DFT results

compound; system; functional; remark; result
bare Si(100), with buckled dimers (p(2×2)); one impact of a neutral 25 eV He atom, incident along the normal, on a line that passes 1.79 Å from Si at the top and 0.84 Å from Si 1.4 Å below the top, slab at 0 K; PBEsol on r2SCAN geometries; "not checked against measurements; a longer run might end differently; one trajectory, not a mean"; lasting energy change (of the relaxed slab holding the He and whatever left it, at rest, over the untouched slab and the free projectile) 2.04 eV
electron-induced heterolytic cleavage C3F3 → CFCCF⁺ + F⁻ in the gas phase; parent molecule: trifluoropropargyl radical; r2SCAN-D4//ωB97X-D3(BJ); not checked against measurements; 0 K thermochemical limit for the reaction 10.29 eV
cyclo[CH(CH3)CH2CH2CH2CH2] surface species on rhodium (211); -; detailed balance with unit sticking on rev-vdW-DF2; this method missed its lab check on binding energies; "log10 of the rate constant for desorption in s⁻¹ at 200 °C 7.8; log10 of the rate constant for desorption in s⁻¹ at 300 °C 9.3; log10 of the rate constant for desorption in s⁻¹ at 400 °C 10.4"
bare anatase TiO2(101); ordered monolayer of the phosphonic acid C18H39O3P (R-PO(OH)2 → RPO3H* + H*, R = octadecyl, H* on a surface anion); r2SCAN+rVV10 on rev-vdW-DF2 geometries; "not checked against measurements; a small difference, which magnifies errors"; energy change per molecule added on taking the packing density from 2.58 to 3.45 per nm² (negative if energy is released) -3.4 eV
gas-phase reaction InH3(AsH3) → InH3 + AsH3; -; ωB97M-V//PBE0-D3(BJ); this method missed its lab check; "DH_298 (bond dissociation enthalpy) 30.4 kJ/mol; ΔrG (298 K, 1 bar) -3 kJ/mol; ΔrG (500 K, 1 bar) -27 kJ/mol; ΔrG (700 K, 1 bar) -49 kJ/mol"
clean InN(0001)-(2×2) with In adatoms; neutral Ga atom on In's site, 1.30 nm² cell; r2SCAN+rVV10; its electronic state is in doubt; "mean length of the Ga atom's bonds to the host (in an adatom's place) 2.65 Å; mean length of the Ga atom's bonds to the host (in the top atomic layer (a threefold site)) 1.91 Å; bond length averaged over all bonds from a third-atomic-layer Ga atom to the host lattice 1.97 Å"
gaseous AlMe2(iBu); name: isobutyldimethylaluminium; r2SCAN-D4//ωB97X-D3(BJ); -; ionization energy (adiabatic) 7.92 eV
bond scission of adsorbed BHCl that gives BCl* and H* on copper (111); -; optB88-vdW//rev-vdW-DF2; not checked against measurements; energy change of the surface reaction, each species adsorbed on its own -0.01 eV